DFT results

Task: estimate the r2SCAN+rVV10 result for HfSe2S (space group P21/m).
Answer: density ρ 6.86 g/cm^3